Calculations on neutral Li in an interstitial position in Cs$_{2}$ZrBr$_{5}$I in I4mm (relative to the pure elements, supercell of 36 atoms) with DFT-PBEsol yield a formation energy E$_{f}$ of -0.7 eV.